First-principles data

Ge3 Se4 Sn2 Te1 in Cm; HISS+SOC; calculated smallest direct gap 0.591 eV
Ba5 S4 Te1 in I4/m; PET-OMAD-S (machine-learned potential); bulk modulus 41 GPa
Cu1 Pt1 Sr1 Zn1 in R3m, Ag_Zn, site fraction 1/8; r2SCAN+D3(BJ)-ATM; density of states within about 0.4 eV of the Fermi level 0.354 states/eV per atom
Ca1 Rb1 Sb1, film, in (100) orientation,, ~11 Å thick, outermost Ca replaced by Sr; r²SCAN; electron affinity 1.8 eV